Computed values

compound; case; functional; remark; reaction Gibbs energy at 25 °C and 1 bar partial pressure of each gas [eV]; reaction Gibbs energy at 400 °C and 1 bar partial pressure of each gas [eV]; reaction Gibbs energy at 900 °C and 1 bar partial pressure of each gas [eV]
Hf2Si2O5N2 in the amorphous state; reaction Si-O + H2 → Si-H + H-O of one molecule with one Si-O bond, at one 1.64 Å bond picked for a low transition state, with the attacked Si bonded to 3 O and 1 N, and the leaving O to 1 Si and 2 Hf at angles of 90° and 138° to the bond; r2SCAN+rVV10; "this method missed its lab check on reaction energies; a learned potential made the glass; other bonds change too; the search is unsure in glasses with a metal; the attacked bond doesn't fully break"; 1.51; 1.98; 2.60
Ta3N5 in the amorphous state; reaction Ta-N + H2S → Ta-SH + H-N of one molecule with one Ta-N bond, at one 1.94 Å bond picked for a low product, with the attacked Ta bonded to 5 N, and the leaving N to 3 Ta at angles of 100° and 102° to the bond; r2SCAN+rVV10; "this method missed its lab check on reaction energies; a learned potential made the glass; other bonds change too; the search is unsure in glasses with a metal; the molecule falls apart with no barrier; the attacked bond doesn't fully break"; 0.26; 0.92; 1.76